La-Zn-Al compound LaZnAl (space group C2/m), (001) surface plane, 10.9 Å thick film by PBEsol -> density of states within about 0.2 eV of the Fermi energy 0.616 states/eV per atom
HfIrSn, (110) film, about 9 Å thick, with Ru for the outermost Ir by LDA -> density of states within about 0.2 eV of the Fermi energy 0.863 states/eV per atom
Ta3NbV (space group C2/m) by rev-vdW-DF2 -> density of states within about 0.2 eV of the Fermi energy 1.460 states/eV per atom
strontium palladium phosphide SrPdP (space group P213), (001) surface plane, 12.7 Å thick film by r2SCAN -> density of states within about 0.2 eV of the Fermi energy 0.379 states/eV per atom
platinum oxide Pt3O4 (space group Pm-3n), (111) surface plane, 8.1 Å thick film by HSE06 -> density of states within about 0.2 eV of the Fermi energy 0.552 states/eV per atom
Ba-Ag-Al compound BaAg2Al (space group R-3m), (11-20) surface plane, 11.4 Å thick film by PBEsol -> density of states within about 0.2 eV of the Fermi energy 0.776 states/eV per atom
Gd-Ru-Sn compound GdRu4Sn6 (space group I-42m), (100) surface plane, 10.2 Å thick film by HSE06 -> density of states within about 0.2 eV of the Fermi energy 0.338 states/eV per atom, spin polarization near EF 6.14 %, maximum atom-resolved spin moment 7.149 μ_B
Rh-Pt compound Rh4Pt5, (110) slab, approximately 12 Å thick, {100} in cubic notation, with iridium replacing the outermost platinum by LDA -> density of states within about 0.2 eV of the Fermi energy 1.591 states/eV per atom
barium zinc antimonide BaZn2Sb2 (space group P4/nmm), (100) surface plane, 12.6 Å thick film by r2SCAN+SOC (remark: doubtful) -> density of states within about 0.2 eV of the Fermi energy 0.336 states/eV per atom
Hf-Ru-Pd compound Hf3Ru2Pd (space group P4/mmm) by HISS -> density of states within about 0.2 eV of the Fermi energy 0.470 states/eV per atom
TiTaMoIr, (110) film, about 9 Å thick, with Ni for the outermost Ir by PBEsol -> density of states within about 0.2 eV of the Fermi energy 0.744 states/eV per atom
tin sulfide Sn4S5 (space group I4/m), (001) surface plane, 11.1 Å thick film by r2SCAN -> density of states within about 0.2 eV of the Fermi energy 0.443 states/eV per atom
Rh-Pt-Bi compound RhPt2Bi4, (001) slab, thickness ≈ 12 Å, indices referred to the ordered cell, Sb substituted for the outermost Bi by PBEsol -> density of states within about 0.2 eV of the Fermi energy 0.558 states/eV per atom
WCoGe (space group P-62m), (10-10) surface, 5.2 Å film by HSE12s -> density of states within about 0.2 eV of the Fermi energy 0.386 states/eV per atom, spin polarization near EF 23.02 %, maximum atom-resolved spin moment 2.039 μ_B
YGeS(101) surface (space group P4/nmm), 10.3 Å thick film by optB86b-vdW (remark: doubtful) -> density of states within about 0.2 eV of the Fermi energy 0.226 states/eV per atom
Ca-Pd-Ag compound Ca3Pd2Ag (space group P4/mmm), (110) surface plane, 10.0 Å thick film by optB86b-vdW -> density of states within about 0.2 eV of the Fermi energy 0.317 states/eV per atom